First-principles data

r²SCAN on HSE06 geometries gives a fluorine–lithium defect pair (F_N–Li_Ga) in wurtzite GaN (P6₃mc, hexagonal) (charge +1, spin 1/2, about Cs symmetry, nucleus: Ga with 4 N at 1.94 to 1.95 Å, 4.39 Å from the atom with the most spin, mean of 2 alike) (remark: the isotropic part lacks core polarization; in a test radical the isotropic part was over 25% off the all-electron value) a ⁶⁹Ga isotropic hyperfine coupling of -11.9 MHz and an axial hyperfine coupling constant b of ⁶⁹Ga (with A∥ = a + 2b) of 0.99 MHz. r²SCAN+rVV10 predicts that the band of the W-O stretch of OH bonded to Ga and W (mixed with the bend of OH bonded to Ga and In; one mode per cell) at the reacting site before the step O-H* + O-WF5* → (O)2WF4* + HF (earlier: WF6 binds at O-H and loses F as HF) on amorphous InGaZnO4 with 6.9 OH per nm² (1.2 nm² cell) (remark: such values missed their lab check in r2SCAN+rVV10; one small patch, and a learned potential made the glass) has a harm. freq. of 491 cm^-1 and a harmonic freq. (deuterated, H → D) of 467 cm^-1.